Calculated properties

Compound	Space group	Case	Theory	Result
rhombohedral MgZnO$_{2}$	R3m	-	GGA-PBEsol	lattice parameter along the a axis 3.231 angstrom; c-axis lattice parameter 31.52 angstrom; density 4.253 g/cm³; average nearest-neighbor distance ⟨d$_{NN}$⟩ 1.972 angstrom; minimum first-shell distance around Zn 1.972 angstrom; distance from Zn to its farthest first-shell neighbor 1.982 angstrom
rhombohedral IrCo	R$\bar{3}$m	under biaxial strain of -2.4% in the (11$\bar{2}$0) plane	GGA-PBEsol	lattice parameter along the a axis 2.598 angstrom; c-axis lattice parameter 12.12 angstrom; density 17.33 g/cm³; average nearest-neighbor distance ⟨d$_{NN}$⟩ 2.507 angstrom; minimum first-shell distance around Co 2.507 angstrom; distance from Co to its farthest first-shell neighbor 2.675 angstrom
cubic Ru$_{2}$FeSi	Fm$\bar{3}$m	-	GGA-PBE	lattice parameter along the a axis 5.902 angstrom; density 9.241 g/cm³; average nearest-neighbor distance ⟨d$_{NN}$⟩ 2.556 angstrom
orthorhombic ZrTi$_{3}$Si$_{2}$Ge$_{2}$	Pmm2	-	GGA-PBEsol	lattice parameter along the a axis 3.705 angstrom; unit cell dimension b 7.505 angstrom; c-axis lattice parameter 4.551 angstrom; density 5.724 g/cm³; average nearest-neighbor distance ⟨d$_{NN}$⟩ 2.624 angstrom
Sr2VAs2O9	Cc	-	PBE+U	lattice parameter along the a axis 7.625 angstrom; unit cell dimension b 16.55 angstrom; c-axis lattice parameter 7.009 angstrom; β (conventional cell) 120.5 degrees
monoclinic W$_{2}$Mo$_{2}$Se$_{7}$Te	Pm	under biaxial strain of +0.75% in the (100) plane	rev-vdW-DF2	lattice parameter along the a axis 6.862 angstrom; unit cell dimension b 3.359 angstrom; c-axis lattice parameter 11.63 angstrom; density 7.998 g/cm³; average nearest-neighbor distance ⟨d$_{NN}$⟩ 2.561 angstrom; minimum first-shell distance around Te 2.716 angstrom
orthorhombic TiMoCSn	Pmm2	-	GGA-PBEsol	lattice parameter along the a axis 3.016 angstrom; unit cell dimension b 3.088 angstrom; c-axis lattice parameter 7.445 angstrom; density 6.577 g/cm³; average nearest-neighbor distance ⟨d$_{NN}$⟩ 2.200 angstrom; minimum first-shell distance around Mo 1.967 angstrom
trigonal Ba$_{3}$Si$_{6}$N$_{4}$O$_{9}$	P3	-	GGA-PBEsol	lattice parameter along the a axis 7.279 angstrom; c-axis lattice parameter 6.767 angstrom; density 4.175 g/cm³; average nearest-neighbor distance ⟨d$_{NN}$⟩ 1.793 angstrom; minimum first-shell distance around Ba 2.689 angstrom; distance from Ba to its farthest first-shell neighbor 3.141 angstrom